Computed values

Tm2YSiO5N [Cmc21]
functional: HSE06
remark: 4f levels left out
calculated band gap E_g: 5.08 eV